Calculations on Sc₃In₃SnGe₂Al₃ in P-1, triclinic with PET-OMat-S (machine-learned potential) yield a ΔE_f of -0.32 eV per atom.

Calculations on Ga4BAs5 in I-4m2 with GFN1-xTB (tight binding) yield a lowest optical-branch frequency at the BZ center (negative for an imaginary mode) of 43.64 cm⁻¹.

With DFT (PBEsol), we obtain for TlZnInCl₆ in P312, trigonal a lowest optical-branch frequency at the BZ center (negative for an imaginary mode) of 37.86 cm⁻¹, an average electronic part of the relative permittivity of 3.518, a static refractive index n(0) averaged over directions of 1.875 and a birefringence (n_e − n_o) of -0.029.

With hybrid DFT (HSE06), we obtain for face-centered tetragonal In (+3% biaxial strain in the (100) plane) a DOS within ~0.2 eV of E_F of 0.393 states/eV per atom and a ⟨v_F⟩ of 17.00 10⁵ m/s.

Calculations on GaAlAsN in P3m1, trigonal with hybrid DFT (HSE06) (remark: doubtful: it includes the strain energy of another functional's geometry) yield a ΔE_f of -0.32 eV per atom.

Calculations on ZrWSe4 in P2/m with rVV10 yield a ΔE_f of -0.71 eV per atom.

Calculations on Rb2SnGeSbBi in Cm with optB88-vdW (remark: doubtful: it includes the strain energy of another functional's geometry) yield a ΔE_f of -0.36 eV per atom.

Calculations on TaNbRuCu in P2/m, monoclinic with PBEsol+DMFT yield a largest screened d-shell local moment in the paramagnetic phase of 0.119 μ_B, a max. instantaneous d moment of 1.728 μ_B and a mass enhancement m*/m of 1.081.

With DFT (LDA), we obtain for SnZnS₂ in R3m, rhombohedral a calculated energy band gap of 0.66 eV.

With r2SCAN+SOC, we obtain for Pt₅Au in P4/mmm, tetragonal (+2.4% biaxial strain in the (001) plane) an average volume per atom of 15.8 Å3/atom.

Calculations on RuO4 in C2/c (at 3 GPa) with DD-PBE0 yield a calculated lowest direct band-gap energy E_dir of 4.871 eV.

Calculations on Ta₆AlGa in Pm-3, cubic with MACE-MPA-0 (machine-learned potential) (remark: without LO-TO splitting) yield a highest phonon wavenumber at q = 0 (without LO–TO splitting) of 127 cm⁻¹.

With DFT (r2SCAN), we obtain for Ta2NbW3 in Cmmm a calculated energy band gap of 0.00 eV.

Calculations on HfZr3CN2 in Imm2 with DFT (PBEsol) yield a DOS within ~0.2 eV of E_F of 0.595 states/eV per atom, an isotropic shear modulus μ (Hill approximation) of 109.9 GPa, a Young's modulus E in the Hill approximation of 282.0 GPa, a VRH Poisson's ratio of 0.283, an aggregate compressional wave velocity V_P of 6.536 km/s and a shear sound speed (polycrystalline) of 3.594 km/s.

With hybrid DFT (HSE06), we obtain for PtNiAl₂ in Fm-3m, cubic a DOS within ~0.2 eV of E_F of 0.287 states/eV per atom and a ⟨v_F⟩ of 10.63 10⁵ m/s.

With hybrid DFT (HSE06), we obtain for Fe₂CoZn in P4mm, tetragonal a net magnetization of 1.80 μ_B/atom.

Calculations on H₄CuO₂Br₂ in C2/m, monoclinic with HLE16 (remark: not the ground state) yield a net magnetization of 0.11 μ_B/atom.

With optB88-vdW, we obtain for RbLi₅Bi₂ in P3m1, trigonal an elastic stiffness c44 of 3.50 GPa and a VRH Poisson's ratio of 0.278.

With PET-OMat-S (machine-learned potential), we obtain for AgCuCdPbSe4 in I-4 an elastic stiffness c44 of 19.95 GPa, a VRH Poisson's ratio of 0.361, an aggregate compressional wave velocity V_P of 3.265 km/s, a shear sound speed (polycrystalline) of 1.524 km/s and an elastic Debye temperature θ_D of 168.5 K.

With DFT (PBEsol), we obtain for La₂CF₂ in P-3m1, trigonal an electron band mass of 0.67 m₀.

Calculations on MgV₂O₆ in C2/m, monoclinic (-3.6% uniaxial strain along [100], other dimensions held) with PBEsol+DMFT yield a largest screened d-shell local moment in the paramagnetic phase of 0.000 μ_B and a max. instantaneous d moment of 1.464 μ_B.

Calculations on BeAgAuGeO4 in I-4 with DFT (r2SCAN) (remark: doubtful: the cell and its end members may not have kept one structure) yield a mixing energy relative to BeAg₂GeO₄ and BeAu₂GeO₄ in the I-4 structure of -3.773 meV/atom.

Calculations on LiTaTe₂ in P6₃/mmc, hexagonal with DFT (LDA) yield a calculated lowest direct band-gap energy E_dir of 1.006 eV.

Calculations on K3ScNb2O8 in P-3m1 (on the lattice of K3LuNb2O8) with AM05 yield a calculated energy band gap of 3.85 eV.